First-principles data

vdW-DF2 gives AuIn4 (Ccce) a theoretical band gap of 0.0 eV.
PBE+D4 gives InAu<sub>3</sub>Se<sub>2</sub> (Pmmm, no. 47) a theoretical band gap of 0.0 eV.
MS2 gives ordered Si<sub>1.5</sub>Ge<sub>0.5</sub>C (Imm2, no. 44) (-1% (001) biaxial strain) a theoretical band gap of 0.0 eV.
Measurements on Mg0.5Zn0.5O (alloy) find a band gap of 4.5 eV (film, metastable solid solution). HSE06@PBE predicts that MgZnO2 (P3m1) has a theoretical band gap of 3.6 eV.